Computed values

NiHfAs2 [Pnma, #62], (001) surface plane, film 19.4 angstroms in thickness
functional: HSE06
N(E) within ~0.2 eV of EF: 0.310 states/eV per atom

TiWN2 [P3m1], (11-20) surface, 6.1 Å film
functional: HSE06
remark: doubtful: it includes the strain energy of another functional's geometry
surface energy: 1.23 J/m²

AgZn2AlO4 [I-42m, #121], Cl substituting for O (Cl_O), 1 of 20 replaced
functional: SCAN+rVV10
remark: doubtful: it includes the strain energy of another functional's geometry
substitution energy: 2.49 eV

CsKS [P4/nmm, #129], (100) surface plane, film 12.6 angstroms in thickness
functional: MVS
EA: 0.47 eV

MnCoZn2 [Pmmm]
functional: PBEsol+DMFT
maximum PM-phase persistent d-shell moment: 3.097 μ_B
max. d-shell μ_inst: 3.314 μ_B

La2SnI2 [P-3m1], sheet, 2 layers
functional: LAK
EA: 4.16 eV

Ag6Cu3Al2In [C2/m, #12]
functional: PBEsol
bulk modulus: 123 GPa

Ta2NbAsP2 [Amm2, #38], (010) surface plane, film 19.9 angstroms in thickness
functional: vdW-DF
N(E) within ~0.2 eV of EF: 0.297 states/eV per atom